DFT results

Task: estimate the HSE06@PBE result for a sheet of WMoS4 (+1% biaxial strain in its plane).
Answer: ionization energy 5.99 eV

Q: What does DFT (PBE) give for an atomically thin sheet of BeSiCTe (remark: doubtful)?
A: The ionization energy is 4.76 eV.

Q: What does r²SCAN+rVV10 give for an atomically thin sheet of boron arsenide (BAs)?
A: The ionization energy is 5.10 eV.

Q: What does DFT (PBEsol) give for a sheet of NiCl2 (+2.4% biaxial strain in its plane)?
A: The ionization energy is 6.49 eV.